Computed values

calcium nickel arsenide (Ca3Ni2As3) (space group Cmcm, no. 63) by DFT-r2SCAN -> density 4.88 g/cm³, energy above competing phases 58 meV/atom, cohesive energy 3.97 eV/atom, states at Fermi level 0.46 per eV per atom
calcium manganese oxide (Ca2Mn3O8) (space group C2/m, no. 12) by r²SCAN+U (on a learned potential's structures, which DFT didn't relax again where its forces were small, with any size correction from that potential's own relaxations) -> migration barrier for interstitial H along the easiest path 0.885 eV
calcium aluminum phosphide (Ca3Al2P4) (space group C2/c, no. 15) by r²SCAN+U ΔSCF, scaled to measurement -> estimated energy of Ce³⁺'s lowest 4f-5d absorption 1.82 eV
indium tin sulfide (InSn2S4) (space group Cmmm, no. 65) by r²SCAN+rVV10 -> elongation of the equilibrium shape 1.43, flatness of the equilibrium shape 1.365, share of the equilibrium shape on its main form of face 44 %, mean surface energy of the equilibrium shape 0.31 J/m², formation energy of a 5 nm particle -0.498 eV per atom, sphericity of the equilibrium shape 0.89
silver gold tin telluride (AgAuSnTe3) (space group P2_1/m, no. 11) by r²SCAN+rVV10 -> shear modulus 19 GPa, Young's modulus 50 GPa
chalcopyrite copper aluminium diselenide (space group I-42d, no. 122) by r²SCAN with spin-orbit coupling -> split-off energy of the valence edge in r2SCAN 0.096 eV, spin splitting at the valence edge in r2SCAN 5 meV, linear coefficient of the valence edge's spin splitting in r2SCAN 0.14 eV Å, share of Rashba's pattern in the valence edge's spins in r2SCAN 0.00 %, share of the valence edge's spins on one axis in r2SCAN 50 %
gadolinium gallium oxide (Gd3GaO) (space group Pm-3m, no. 221) by DFT-r2SCAN -> density 8.61 g/cm³, energy above competing phases 55 meV/atom, cohesive energy 5.03 eV/atom, states at Fermi level 0.41 per eV per atom
lithium nickel manganese oxide (Li5Ni3Mn2O10) (space group P1, no. 1) by r²SCAN+U -> shear modulus 80 GPa, Young's modulus 200 GPa
SnGeS2 (space group Pmc2_1, no. 26) by the study of doping limits (r²SCAN+rVV10, against HSE06's band edges) -> n-type doping limit below the conduction-band bottom 0.44 eV, p-type doping limit above the valence-band top -0.22 eV
Cu2HgSiSe4 (space group Pmn21) by DFT-r2SCAN -> shear modulus 26 GPa, Young's modulus 68 GPa
zinc manganese hafnium oxide (Zn16MnHf15O48) (space group R3, no. 146) by DFT-HSE06 -> theoretical band gap 3.76 eV
In2GeS (space group I-42d, no. 122) by r²SCAN+rVV10 -> bulk modulus 54 GPa
sodium magnesium fluoride (NaMgF3) (space group Pnma, no. 62) by DFT-r2SCAN -> shear modulus 47 GPa, Young's modulus 117 GPa [observed: shear modulus = 46.7 GPa (orthorhombic perovskite, single crystal, 298 K, isotropic average)]
La-Pd-Sn compound LaPdSn2 (space group Cmcm, no. 63) by DFT-r2SCAN -> formation energy -0.85 eV/atom
Sc3Sb2Se (space group P-3m1) by r²SCAN+rVV10 -> volume 23.4 Å³/atom
AsTeSe(11-2) surface (space group C2/m, no. 12) by r²SCAN+rVV10 -> surface energy 0.26 J/m2
thallium uranium oxide (TlU3O9) (space group P6/mmm, no. 191) by DFT-r2SCAN -> density 7.61 g/cm³, energy above competing phases 43 meV/atom, cohesive energy 6.43 eV/atom, states at Fermi level 0.93 per eV per atom
MgZn2-type Au2K(0001) surface by the study of adsorption in HSE06+D4 (starting from r²SCAN's structures) -> adsorption energy of H by HSE06+D4 -0.41 eV
sodium copper oxide (Na3CuO2) (space group P4_2/mnm, no. 136), start: r²SCAN by G0W0@r²SCAN -> least direct gap by G0W0 from r2SCAN 3.39 eV, excess of the least direct gap over the band gap by G0W0 from r2SCAN 0.00 eV
Nb-W compound Nb5W3 (space group R-3m, no. 166), (11-20) surface plane by DFT-r2SCAN -> work function 4.59 eV
Fe-Pd compound Fe2Pd5 (space group C2/c, no. 15) by DFT-r2SCAN -> elongation of the equilibrium shape 1.007, flatness of the equilibrium shape 1.04, share of the equilibrium shape on its main form of face 18 %, mean surface energy of the equilibrium shape 1.66 J/m², formation energy of a 5 nm particle 0.060 eV per atom, sphericity of the equilibrium shape 0.95
pyroxene MnSrGe2O6(010) surface by DFT-r2SCAN -> surface energy 0.81 J/m2
Li2SrSnO4 (space group I-42m), (100) surface by DFT-r2SCAN -> surface energy 1.01 J/m2
scandium carbide (Sc4C3) (space group I-43d, no. 220), (100) surface plane by HSE06, as a correction to r²SCAN+rVV10 -> ionisation energy by HSE06 3.20 eV, electron affinity by HSE06 at the most stable face 2.33 eV
K2ZnTiO4 (space group Pca21) by a calculation of effective masses (r²SCAN on HSE06's structure, without spin-orbit coupling) -> distance from the electrons' edge to the other spin's 0.00 eV, electrons' distance to the next band at their edge 0.73 eV, holes' least distance to the next band, among the states near their edge 0.00 eV, hole mass in the lightest direction 10.94 mₑ, hole mass in the heaviest direction 30.06 mₑ, distance from the holes' edge to the other spin's 0.00 eV
Tb2Tl (space group Pmmn) by DFT-r2SCAN -> shear modulus 27 GPa, Young's modulus 71 GPa
holmium cobalt germanide (HoCoGe) (space group Pnma, no. 62) by DFT-r2SCAN -> bulk modulus 86 GPa
Ag2BeSiTe4 (space group I-4) by DFT-r2SCAN -> magnetic moment 0.00 μB/atom
Fe-Co-Al compound Fe5Co6Al (space group Immm, no. 71) by r²SCAN, from the Fermi surface -> mean plasma frequency 5.93 eV
magnesium titanium nitride (MgTiN2) (space group R-3m, no. 166) by the study of doping limits (r²SCAN, against HSE06's band edges) -> p-type doping limit above the valence-band top 0.81 eV, n-type doping limit below the conduction-band bottom -0.28 eV, lower doping limit -0.28 eV
PbFCl-type calcium chloride fluoride by G0W0@r²SCAN -> theoretical least direct gap by G0W0 with spin-orbit coupling 9.35 eV, theoretical excess of the least direct gap over the band gap by G0W0 with spin-orbit coupling 0.00 eV
magnesium hafnium nitride (MgHf4N5) (space group I4/m, no. 87), (100) surface plane by DFT-r2SCAN -> work function 2.39 eV